Computed values

Q: What does PBEsol give for the neutral V_Al defect in Ta2AlC MAX phase (32-atom cell)?
A: The electronic density of states near the Fermi level (within about 0.4 eV) is 0.393 states/eV per atom.

Task: estimate the r2SCAN result for Hf3Zr2C2N3 (I4mm).
Answer: a-axis length 3.250 Å, cell length c 23.00 Å, mass per unit volume 10.72 g/cc, average nearest-neighbor distance ⟨dNN⟩ 2.283 Å and smallest interatomic separation 2.251 Å

Task: estimate the PET-MAD-S 1.6 (machine-learned potential) result for the (110) surface of AuAgSb (F-43m) (4.5 Å film).
Answer: surface energy γ 0.64 J m⁻²

Q: What does LC-ωPBE give for AgGaTeSe (No. 24)?
A: The calculated Eg is 5.31 eV.

Q: What does mTASK give for a (11-20)-oriented surface of Au2SbTe (No. 166) (4.0 Å film)?
A: The calculated Eg is 0.00 eV.

Q: What does LDA give for the neutral O_i defect in B6PAs3Sb2 (No. 156) (48-atom cell)?
A: The calculated HOMO-LUMO energy gap ΔEHL is 0.140 eV.

Task: estimate the TM result for a (100)-oriented surface of Sr3SiCl2 (No. 71) (12.2 Å film).
Answer: VBM depth below vacuum 2.42 eV

Task: estimate the PET-OMat-S (machine-learned potential) result for a (100)-oriented surface of Ba2SrFeO6 (No. 87) (11.8 Å film).
Answer: surface energy γ 0.85 J m⁻²

Task: estimate the PBEsol result for Ba3FeRuZnO9 (P3m1) (remark: not the ground state).
Answer: volume per atom 12.6 Å³/atom

Q: What does r2SCAN give for the In_Ti defect in β-Ti3Au (No. 223) (1 in 24)?
A: The electronic density of states near the Fermi level (within about 0.4 eV) is 1.012 states/eV per atom.

Q: What does PET-OMAD-S (machine-learned potential) give for a (11-20)-oriented surface of CsRbZn2P2 (No. 164) (8.1 Å film)?
A: The surface energy γ is 0.42 J m⁻².

Q: What does r²SCAN+SOC give for a (100)-oriented surface of V7Rh (No. 139) (4.2 Å film)?
A: The workfunction is 4.63 eV.